{"formula": "Ga₂SSeTe", "sg": "Pm", "xc": "N12-SX", "theoretical VBM–CBM gap [eV]": 1.13}
{"formula": "HfTa₂WO₁₀", "sg": "P4", "case": "under 10 GPa pressure", "xc": "HSE06", "theoretical VBM–CBM gap [eV]": 3.25}
{"formula": "CaAg2Si2", "sg": "I4/mmm", "case": "+2.4% biaxial strain in the (100) plane", "xc": "OFR2", "theoretical VBM–CBM gap [eV]": 0.00}
{"formula": "LaHAt₂", "sg": "R3m", "case": "lattice fixed to that of LaFAt₂", "xc": "HSE06+D3", "theoretical VBM–CBM gap [eV]": 3.63}
{"formula": "MgIr₂N₆", "sg": "Cmmm", "case": "lattice fixed to that of MgIr₂O₆", "xc": "r²SCAN", "theoretical VBM–CBM gap [eV]": 0.00}
{"formula": "SrCaIrGaO₆", "sg": "Cm", "xc": "PBEsol", "theoretical VBM–CBM gap [eV]": 0.00}
{"formula": "Sc₃TiPd₄", "sg": "I4/mmm", "case": "+1% biaxial strain parallel to (001)", "xc": "PBEsol", "theoretical VBM–CBM gap [eV]": 0.00}
{"formula": "W₃VTe₈", "sg": "P6̄m2", "xc": "BEEF-vdW", "theoretical VBM–CBM gap [eV]": 0.00}
{"formula": "Na2CdGeO4", "sg": "I-4", "xc": "HSE06", "theoretical VBM–CBM gap [eV]": 3.81}
{"formula": "Ni2PdSn2", "sg": "P3m1", "case": "+0.5% biaxial strain in the (0001) plane", "xc": "r²SCAN", "theoretical VBM–CBM gap [eV]": 0.00}
{"formula": "FeCo2PtN", "sg": "P4/mmm", "case": "at 9 GPa", "xc": "r²SCAN", "theoretical VBM–CBM gap [eV]": 0.00}
{"formula": "Ni₃Zn", "sg": "I4/mmm", "xc": "r²SCAN", "theoretical VBM–CBM gap [eV]": 0.00}